Calculated properties

| Compound | Case | Functional | Remark | Log10 of the uptake rate on TiN(100) over that on SiO2 (150 °C) | Log10 of the uptake rate on TiN(100) over that on SiO2 (250 °C) | Log10 of the uptake rate on TiN(100) over that on SiO2 (350 °C) |
|---|---|---|---|---|---|---|
| bare TiN(100) versus amorphous SiO2 with 4.1 OH per nm² | initial uptake of tricarbonyl(1,3-cyclohexadiene)ruthenium after the inhibitor butylphosphonic acid (100 Pa; a layer with a one-molecule gap in each cell wherever it stays), precursor at 10 Pa | transition-state theory on r²SCAN+rVV10 (no better than guessing on published processes) | this method missed its lab check on sticking probabilities; first steps on ideal surfaces, not a film's selectivity; one patch of a glass that a learned potential made; the slab has a lower form; this approach missed its lab check on selectivity; uptake on TiN(100) may be too low | -27.5 | -22.6 | -19.3 |